DFT results

## CdAlPSe (space group R3m)
TASK results
electron effective mass: 0.20 m_e

## Zr₃Sb (space group Pm3̄m), on the lattice of Ti3Sb
LDA results
theoretical band gap: 0.0 eV

## Ga₃P₂As (space group I4̄m2), -3% biaxial strain in the (001) plane
r2SCAN results
volume: 20 Å³/atom

## TiCu₅ (space group Cmmm)
r2SCAN results
volume: 12 Å³/atom

## Sr₄SSe₃ (space group P4/mmm)
LDA results
bulk modulus: 52 GPa

## Ba₄Ge₃O₁₀ (space group I4/mmm), +1.5% uniaxial strain along [110]
rigid-ion Morse (force field) results
lowest optical phonon at the zone centre (negative if imaginary): 61.87 cm⁻¹

## KYF₄ (space group P4/mmm)
LDA results
theoretical smallest direct gap: 7.119 eV

## ZrHf₂S₂Se₄ (space group P3m1)
rVV10 results
lowest optical phonon at the zone centre (negative if imaginary): 18.29 cm⁻¹